First-principles data

DD-PBE0 gives a single F-for-O substitution in an amorphous InGaZnO$_{4}$ model obtained by cooling at 270 K ps⁻¹ (at an O site originally bonded to Zn at 1.87 Å, Zn at 1.98 Å, In at 2.08 Å, In at 2.22 Å) (remark: a learned potential made the glass; not checked against measurements; one site in one model) a reaction energy for filling the oxygen vacancy with ½F$_{2}$ (charge state 0 → +1, Fermi level at the CBM, negative if favorable) of -3.88 eV and a reaction energy for filling the oxygen vacancy with ½F$_{2}$ (charge state +2 → +1, Fermi level at the CBM, negative if favorable) of -5.43 eV.

rev-vdW-DF2 predicts that atomic I adsorbed on Al/Sc-terminated Al3Sc(111) precovered with 13.8 Al per nm² (1.16 nm² cell) has a d(I_ads–Al_surf), shortest of 2.87 Å.